Computed values

Calculations on a substitutional niobium impurity at the indium site in InP (net charge +2 e) with HSE06 (remark: from a small supercell, whose images affect the defect strongly) yield a separation between the niobium atom and each of its 4 nearest phosphorus atoms of 2.41 angstrom and a Nb–P bond-stretching stiffness for each of the 4 P atoms closest to Nb of 8.7 eV/Å².